DFT results

crystal; case; functional; remark; result
Pd at the Rh(111)/β-Si₃N₄(0001) coincidence interface; one solute per 1.56 nm² of interface, lattice-matched at 25:3 surface cells with a 30° twist, mismatch strain of 2% and 2% taken up by Si₃N₄; RPBE; "the same calculation in r2SCAN missed its lab check; an idealized interface, with no sites tried inside the Si3N4; the fracture surfaces are metastable; includes a transfer of charge that parted faces wouldn't have"; Rice-Wang change in work of separation per solute atom, solute on the Si₃N₄ fracture surface (negative if embrittling) 0.48 eV
Co at the coincidence interface of Rh(111) with two sheets of graphene; one solute atom per 0.81 nm², matched at 13:16 surface cells, rotated by 13.9°, graphene strained by -1.6% and -1.6%; rev-vdW-DF2; "the same calculation in r2SCAN missed its lab check; an idealized interface, with no sites tried inside the graphene"; Rice-Wang change in work of separation per solute atom, solute on the Rh fracture surface (negative if embrittling) 0.01 eV
fluorine at the coincidence-site-lattice interface between copper (111) and tantalum-terminated rock-salt TaN(111); one solute per 0.72 nm² of interface, lattice-matched at 13:9 surface cells with a 13.9° twist, mismatch strain of -2.3% and -2.3% taken up by TaN; r²SCAN; "this method missed its lab check; an idealized interface, with no sites tried inside the TaN; the partner has distorted; the conductor would break within itself first"; "Rice-Wang change in work of separation per solute atom, solute on the Cu fracture surface (negative if embrittling) -0.93 eV; work of separation with solute minus that without, per area (solute on the Cu side of the fracture) -0.21 J/m2"
Cl on the Mo site at the tetragonal MoSi₂(110)/Ru(0001) coincidence interface; areal solute density 1/1.24 nm⁻², commensurate 7:19 surface cells, θ = 4.2°, ε(Ru) = 1.6%, 1.3%; r²SCAN; "this method missed its lab check; an idealized interface, with no sites tried inside the Ru; the conductor would break within itself first"; "Rice-Wang change in work of separation per solute atom, solute on the MoSi₂ fracture surface (negative if embrittling) -3.51 eV; W_sep(segregated) − W_sep(clean) per unit area, solute on the MoSi₂ fracture surface -0.45 J/m2"
Ag substituting for Al at the coincidence interface of Al-terminated θ-CuAl2(001) with two sheets of graphene; one solute per 1.08 nm² of interface, 3:20 surface-cell match, rotation angle 15°, graphene under 3.5% and -0.4% in-plane strain; RPBE+D4; "the same calculation in r2SCAN missed its lab check; an idealized interface, with no sites tried inside the graphene; its dispersion energy is unsure; its electronic state is unsure"; Rice-Wang change in work of separation per solute atom, solute on the CuAl₂ fracture surface (negative if embrittling) 0.11 eV
Sc at the coincidence interface of Cu(111) with N-terminated TiN(111); one solute atom per 0.66 nm², matched at 4:3 surface cells, rotated by 30°, TiN strained by -2.4% and -2.4%; RPBE; "the same calculation in r2SCAN missed its lab check; an idealized interface, with no sites tried inside the TiN; the two sides sheared, so it depends on the coverage"; Rice-Wang change in work of separation per solute atom, solute on the TiN fracture surface (negative if embrittling) -1.10 eV
Ni at the Ru(0001)/Ta-terminated WC-type TaN(0001) coincidence interface; one solute per 1.01 nm² of interface, lattice-matched at 16:13 surface cells with a 13.9° twist, mismatch strain of 2.2% and 2.2% taken up by TaN; r²SCAN; "this method missed its lab check; an idealized interface, with no sites tried inside the TaN; the host has moments that may be an artifact; the conductor would break within itself first"; "Rice-Wang change in work of separation per solute atom, solute on the TaN fracture surface (negative if embrittling) -0.05 eV; W_sep(segregated) − W_sep(clean) per unit area, solute on the TaN fracture surface -0.01 J/m2"
Pt segregated at the Σ5 (310)[001] symmetric tilt grain boundary in fcc Rh; 1 solute atom per 0.91 nm²; r²SCAN; only its sign was checked against measurements; "Δ(2γ_int) per solute atom in the Rice-Wang model, solute in the as-cleaved position (negative = embrittling) -0.14 eV; change in the Griffith work of interfacial separation due to the solute (solute left at the site where cleavage finds it) -0.02 J/m2"
W substituting for Ru at the coincidence interface of RuAl(110) with N-terminated TiN(111); one solute atom per 1.64 nm², matched at 13:21 surface cells, rotated by 11.3°, TiN strained by 1.7% and -1.2%; RPBE; "the same calculation in r2SCAN missed its lab check; an idealized interface, with no sites tried inside the TiN"; Rice-Wang change in work of separation per solute atom, solute on the RuAl fracture surface (negative if embrittling) 0.33 eV
grain-boundary N in fcc Au, S11 (113)[11̄0] symmetric tilt boundary; 1 solute atom per 0.71 nm²; GGA-PBEsol; only its sign in r2SCAN was checked against measurements; solute-induced change in the work of separation per solute atom in the Rice-Wang model, lowest-energy site on either fracture surface (negative = embrittling) -0.78 eV
Mg at the (11-22)[1-100] symmetric tilt grain boundary in hcp Ru; one solute atom per 0.95 nm²; RPBE; only its sign in r2SCAN was checked against measurements; Δ(2γ_int) per solute atom in the Rice-Wang model, solute in the as-cleaved position (negative = embrittling) -1.30 eV
magnesium at the coincidence-lattice interface between Mo(110) and the N-terminated (0001̄) face of wurtzite-structure AlN; one solute per 0.84 nm² of interface, lattice-matched at 6:5 surface cells with a 19.5° twist, mismatch strain of 1.4% and -0.6% taken up by AlN; GGA-PBEsol; "the same calculation in r2SCAN missed its lab check; an idealized interface, with no sites tried inside the AlN; includes a transfer of charge that parted faces wouldn't have"; Rice-Wang change in work of separation per solute atom, solute on the AlN fracture surface (negative if embrittling) -3.96 eV
interstitial N at the coincidence interface of tetragonal MoSi2(110) with β-Si3N4(0001); one solute atom per 0.53 nm², matched at 3:1 surface cells, rotated by 29.9°, Si3N4 strained by 3.1% and 2.8%; RPBE; "the same calculation in r2SCAN missed its lab check; an idealized interface, with no sites tried inside the Si3N4; the fracture surfaces are metastable; holds only for this coverage, as the guest rebuilds the face; includes a transfer of charge that parted faces wouldn't have"; Rice-Wang change in work of separation per solute atom, solute on the Si₃N₄ fracture surface (negative if embrittling) 1.43 eV
Bi at the bcc Mo Σ13 (510)[001] symmetric tilt boundary; 1 solute atom per 0.76 nm²; r²SCAN; only its sign was checked against measurements; "solute-induced change in the work of separation per solute atom in the Rice-Wang model, lowest-energy site on either fracture surface (negative = embrittling) -2.83 eV; change in the Griffith work of interfacial separation due to the solute (most stable site on either fracture surface) -0.60 J/m2"
molybdenum atom replacing rhodium at the Σ3 [11̄0](111) symmetric tilt grain boundary in RhAl of CsCl type; 1 solute atom per 0.61 nm²; RPBE; "not checked against measurements; the fracture surfaces are metastable"; solute-induced change in the work of separation per solute atom in the Rice-Wang model, lowest-energy site on either fracture surface (negative = embrittling) 1.07 eV
Al at the coherent Ir(111)/Ru(0001) interface; areal solute density 1/0.77 nm⁻², commensurate 1:1 surface cells, θ = 0°, ε(Ru) = 0.5%, 0.5%; GGA-PBEsol; "the same calculation in r2SCAN missed its lab check; an idealized interface, with no sites tried inside the Ru; the conductor would break within itself first"; Rice-Wang change in work of separation per solute atom, solute on the Ir fracture surface (negative if embrittling) -0.32 eV
fcc Ir Σ3(111)[11̄0] symmetrical tilt grain boundary with Sn solute; 1 solute atom per 0.77 nm²; GGA-PBEsol; only its sign in r2SCAN was checked against measurements; Δ(2γ_int) per solute atom in the Rice-Wang model, solute in the as-cleaved position (negative = embrittling) -2.02 eV
Li segregated at the Σ5 (310)[001] symmetric tilt grain boundary in fcc Cu; 1 solute atom per 0.81 nm²; RPBE; only its sign in r2SCAN was checked against measurements; Δ(2γ_int) per solute atom in the Rice-Wang model, solute in the as-cleaved position (negative = embrittling) -0.04 eV
Al segregant at the N-terminated Ir(111)/WC-type TaN(0001) coincidence interface; one solute per 1.02 nm² of interface, lattice-matched at 16:13 surface cells with a 13.9° twist, mismatch strain of 2.7% and 2.7% taken up by TaN; RPBE; "the same calculation in r2SCAN missed its lab check; an idealized interface, with no sites tried inside the TaN; the fracture surfaces are metastable"; Rice-Wang change in work of separation per solute atom, solute on the TaN fracture surface (negative if embrittling) 0.93 eV
Mn_Sc substitutional defect at the Al₃Sc(111)/Ti(0001) coincidence-lattice interface; areal solute density 1/0.87 nm⁻², commensurate 1:4 surface cells, θ = 0°, ε(Ti) = -1.6%, -1.6%; GGA-PBEsol; "the same calculation in r2SCAN missed its lab check; an idealized interface, with no sites tried inside the Ti; the conductor would break within itself first"; Rice-Wang change in work of separation per solute atom, solute on the Ti fracture surface (negative if embrittling) 2.45 eV
Ti at the coincidence interface of Ir(111) with N-terminated TiN(111); one solute atom per 1.02 nm², matched at 16:13 surface cells, rotated by 13.9°, TiN strained by 0.8% and 0.8%; GGA-PBEsol; "the same calculation in r2SCAN missed its lab check; an idealized interface, with no sites tried inside the TiN"; Rice-Wang change in work of separation per solute atom, solute on the TiN fracture surface (negative if embrittling) 0.35 eV
Cu substituting for Al at the coincidence interface of NiAl(110) with Ta-terminated WC-type TaN(0001); one solute atom per 1.51 nm², matched at 13:20 surface cells, rotated by 16.1°, TaN strained by 1.5% and -0.6%; GGA-PBEsol; "the same calculation in r2SCAN missed its lab check; an idealized interface, with no sites tried inside the TaN; the conductor would break within itself first"; Rice-Wang change in work of separation per solute atom, solute on the TaN fracture surface (negative if embrittling) 1.96 eV
C substituting for Si at the coincidence interface of tetragonal MoSi2(110) with N-terminated wurtzite AlN(000-1); one solute atom per 0.71 nm², matched at 4:9 surface cells, rotated by 0.1°, AlN strained by -2.8% and -3.1%; GGA-PBEsol; "the same calculation in r2SCAN missed its lab check; an idealized interface, with no sites tried inside the AlN; the conductor would break within itself first; the fracture surfaces are metastable"; Rice-Wang change in work of separation per solute atom, solute on the MoSi₂ fracture surface (negative if embrittling) -1.56 eV
interstitial F at the coincidence interface of Al3Sc(111) with Si-terminated 3C-SiC(111); one solute atom per 1.16 nm², matched at 4:13 surface cells, rotated by 13.9°, SiC strained by 4.1% and 4.1%; r²SCAN; "this method missed its lab check; an idealized interface, with no sites tried inside the SiC; the conductor would break within itself first; includes a transfer of charge that parted faces wouldn't have"; "Rice-Wang change in work of separation per solute atom, solute on the SiC fracture surface (negative if embrittling) -2.53 eV; W_sep(segregated) − W_sep(clean) per unit area, solute on the SiC fracture surface -0.35 J/m2"
Ti replacing Si at the coincidence heterointerface of the tetragonal polymorph of MoSi₂, (110) face, and the Ta-terminated (0001) face of WC-prototype TaN; one solute per 0.71 nm² of interface, lattice-matched at 4:9 surface cells with a 0.1° twist, mismatch strain of 2.8% and 2.5% taken up by TaN; RPBE; "the same calculation in r2SCAN missed its lab check; an idealized interface, with no sites tried inside the TaN; the conductor would break within itself first"; Rice-Wang change in work of separation per solute atom, solute on the TaN fracture surface (negative if embrittling) 0.98 eV
Cu on the Co sublattice at the coincidence-site interface of B20 CoSi(001) and O-terminated α-quartz SiO₂(0001); one solute per 1.54 nm² of interface, lattice-matched at 8:7 surface cells with a 0° twist, mismatch strain of 2.9% and 1.8% taken up by SiO₂; GGA-PBEsol; "the same calculation in r2SCAN missed its lab check; an idealized interface, with no sites tried inside the SiO2; the partner has distorted; the host has moments that may be an artifact; the interface was relaxed in a higher electronic state; the fracture surfaces are metastable; the conductor would break within itself first; the bare oxygen-rich face may have a lower form"; Rice-Wang change in work of separation per solute atom, solute on the CoSi fracture surface (negative if embrittling) -0.28 eV
Mn substituting for Si at the (113) twin boundary in C54 TiSi2; one solute atom per 0.72 nm², with a the shortest axis and c the longest; GGA-PBEsol; "not checked against measurements; the fracture surfaces are metastable; may depend strongly on the coverage"; Δ(2γ_int) per solute atom in the Rice-Wang model, solute in the as-cleaved position (negative = embrittling) 1.36 eV
silicon at the Σ19 (331)[11̄0] symmetric tilt grain boundary in face-centered cubic aluminum; 1 solute atom per 0.87 nm²; GGA-PBEsol; only its sign in r2SCAN was checked against measurements; Δ(2γ_int) per solute atom in the Rice-Wang model, solute in the as-cleaved position (negative = embrittling) 0.08 eV
Ni at the coincidence interface of Rh(111) with Si-terminated 3C-SiC(111); one solute atom per 0.75 nm², matched at 4:3 surface cells, rotated by 30°, SiC strained by 0.7% and 0.7%; r²SCAN; "this method missed its lab check; an idealized interface, with no sites tried inside the SiC; the conductor would break within itself first"; "Rice-Wang change in work of separation per solute atom, solute on the Rh fracture surface (negative if embrittling) -0.11 eV; work of separation with solute minus that without, per area (solute on the Rh side of the fracture) -0.02 J/m2"
S replacing Co at the coincidence-site interface joining the (001) face of B20 CoSi to the (110) face of body-centred cubic Ta; areal solute density 1/1.15 nm⁻², commensurate 6:15 surface cells, θ = 1°, ε(Ta) = 2.7%, -3.2%; r²SCAN; "this method missed its lab check; an idealized interface, with no sites tried inside the Ta; r2SCAN probably overstates its magnetism; a lower, rearranged form isn't counted; the host has moments that may be an artifact; the interface was relaxed in a higher electronic state; a lower, rearranged form on a fracture surface isn't counted; the conductor would break within itself first"; "Rice-Wang change in work of separation per solute atom, solute on the Ta fracture surface (negative if embrittling) -3.40 eV; work of separation with solute minus that without, per area (solute on the Ta side of the fracture) -0.47 J/m2"
Sn segregant at the Ta-terminated Mo(110)/WC-type TaN(0001) coincidence interface; one solute per 1.05 nm² of interface, lattice-matched at 15:14 surface cells with a 0.4° twist, mismatch strain of 1.4% and -0.7% taken up by TaN; GGA-PBEsol; "the same calculation in r2SCAN missed its lab check; an idealized interface, with no sites tried inside the TaN"; Rice-Wang change in work of separation per solute atom, solute on the TaN fracture surface (negative if embrittling) -1.19 eV
Pnma NiSi(010) ∥ TaN(0001) (WC-type, Ta-terminated) coincidence interface with Sb on an Si site; one solute per 1.42 nm² of interface, lattice-matched at 5:19 surface cells with a 7.4° twist, mismatch strain of 3.5% and -3% taken up by TaN; r²SCAN; "this method missed its lab check; an idealized interface, with no sites tried inside the TaN; the host has moments that may be an artifact; the conductor would break within itself first"; "Rice-Wang change in work of separation per solute atom, solute on the NiSi fracture surface (negative if embrittling) -1.81 eV; W_sep(segregated) − W_sep(clean) per unit area, solute on the NiSi fracture surface -0.20 J/m2"